Calculated properties

GGA-PBEsol run on cubic Bi3InO [Pm-3m] (remark: without LO-TO splitting) finished: ω_max(Γ) = 115 cm⁻¹
r²SCAN run on trigonal GaAlBAs3 [P3m1] (remark: without LO-TO splitting) finished: ω_max(Γ) = 634 cm⁻¹
GGA-PBEsol run on rhombohedral In2Al5As6Sb [R3m], (0001) plane strained biaxially by -2.25%, remaining dimensions unchanged (remark: without LO-TO splitting) finished: ω_max(Γ) = 378 cm⁻¹
GGA-PBEsol run on PtNi3O6 [R3], +1% biaxial strain in the (0001) plane (remark: without LO-TO splitting) finished: ω_max(Γ) = 595 cm⁻¹
PET-OMat-S (machine-learned potential) run on Al4P3As [R3m] (remark: without LO-TO splitting) finished: ω_max(Γ) = 450 cm⁻¹
r²SCAN run on orthorhombic MoPt3 [Pmmn], biaxial ε_∥ = -0.8%, (100) plane (remark: without LO-TO splitting) finished: ω_max(Γ) = 197 cm⁻¹
DFT-LDA run on trigonal SrCa2Se3 [P-3m1] (remark: without LO-TO splitting) finished: ω_max(Γ) = 257 cm⁻¹
SevenNet-l3i5 (machine-learned potential) run on cubic Mn2CoGa [F-43m], biaxial ε_∥ = +2.4%, (001) plane (remark: without LO-TO splitting) finished: ω_max(Γ) = 214 cm⁻¹
HSEsol run on rhombohedral ordered Mg0.6Hg0.4Te [R3m] (remark: without LO-TO splitting) finished: ω_max(Γ) = 278 cm⁻¹
PET-OMAD-S (machine-learned potential) run on monoclinic PbCdSn2Se4 [P2/m] (remark: without LO-TO splitting) finished: ω_max(Γ) = 146 cm⁻¹
PBEsol+SOC run on AlB2-type NbB2, biaxial ε_∥ = +0.8%, (10-10) plane (remark: without LO-TO splitting) finished: ω_max(Γ) = 814 cm⁻¹
GGA-PBEsol run on hexagonal CsCdCl3 [P63/mmc], lattice parameters set to FrCdCl3 values (remark: without LO-TO splitting) finished: ω_max(Γ) = 246 cm⁻¹
SevenNet-0 (machine-learned potential) run on trigonal PbCdSnS3 [P3m1], biaxial ε_∥ = +0.75%, (0001) plane (remark: without LO-TO splitting) finished: ω_max(Γ) = 243 cm⁻¹
r²SCAN run on monoclinic GaAl5P5As [Cm], (001) plane strained biaxially by +2%, remaining dimensions unchanged (remark: without LO-TO splitting) finished: ω_max(Γ) = 432 cm⁻¹
r²SCAN run on NaIn3P2Te2 [P-4m2], on the lattice of NaIn3P2Se2 (remark: without LO-TO splitting) finished: ω_max(Γ) = 342 cm⁻¹
GGA-PBEsol run on tetragonal Ti2Rh [I4/mmm], biaxial ε_∥ = -0.5%, (100) plane (remark: without LO-TO splitting) finished: ω_max(Γ) = 349 cm⁻¹